Computed values

According to DFT (r2SCAN), Ti on the In site in TiAl3-type Pd3In [No. 139] (1-in-8 replacement) has a cell parameter a of 4.085 Å, a lattice constant c of 7.596 Å, a mean distance between the dopant and its 12 nearest neighbours of 2.767 Å and a lattice volume change on a per-atom basis of -0.814 %. According to SevenNet-0 (machine-learned potential), tetragonal CeRh2Ge2 [No. 139] has a mean atomic volume of 18.3 Å^3/atom. According to DFT (r2SCAN), In on the Cr site in Z-phase NbCrN (1-in-8 replacement) has a ΔE_sub of 2.41 eV. At the HSE03 level, the (11-20) surface plane of hexagonal TaMo2C [No. 194] (6.0 Å thin film) shows a computed energy band gap of 0.00 eV. According to HSE12, rhombohedral ordered In0.6Ga0.4P0.2Sb0.8 [No. 160] has an electronic density of states near the Fermi level (within about 0.4 eV) of 0.048 states/eV per atom. At the Stillinger-Weber (force field) level, monoclinic ordered Cd0.6Zn0.1Hg0.3Se0.2Te0.8 [No. 6] shows a S-wave velocity of the polycrystalline material of 1.733 km s⁻¹ and a Debye temperature derived from elastic moduli of 181.8 K. At the PET-OMat-S (machine-learned potential) level, monoclinic Sr2Ni5PdSn [No. 8] shows a bulk modulus of 81 GPa. At the DFT-PBEsol level, orthorhombic ordered HfVSi0.5Ge0.5 [No. 63] (remark: doubtful: it relaxed to a cell whose proportions differ from the given one's by over 8%) shows a mean atomic volume of 15.8 Å^3/atom. At the GFN1-xTB (tight binding) level, monoclinic PbSiGe16C2 [No. 6] shows a mean atomic volume of 22.7 Å^3/atom. At the DFT (r2SCAN) level, neutral C on the Ni site in tetragonal Y2NiCuC [No. 123] (supercell of 30 atoms) shows an electronic density of states near the Fermi level (within about 0.4 eV) of 0.595 states/eV per atom. According to hybrid DFT (HSE06), Bi substituting for S (site 3 of 3) in AgCd2GaS4 [Pmn21] (1 in 16) has a cell parameter a of 8.248 Å, a lattice parameter b of 7.022 Å, a lattice constant c of 6.715 Å, a mean distance between the dopant and its 4 nearest neighbours of 2.805 Å and a lattice volume change on a per-atom basis of 2.657 %. According to PBEsol+DMFT, Cu on the Ta site (site 2 of 2) in 4Hb-tantalum diselenide [No. 194] (1-in-12 replacement) has a max. long-lived d moment (PM state) of 0.011 Bohr magnetons and a maximum equal-time d-shell moment of 0.323 Bohr magnetons.